Calculated properties

1. Ba2ZrS2Te2 in I4/mmm, +1.5% uniaxial strain along [001]: DFT-PBEsol energy relative to the unstrained structure 1.511 meV per atom, uniaxial stress (tension positive) 1.075 GPa
2. C10H6Cl2N2O4 in P-1, -2% biaxial strain in the (001) plane: rVV10 energy relative to the unstrained structure 0.829 meV per atom, mean in-plane stress (negative in compression) -0.652 GPa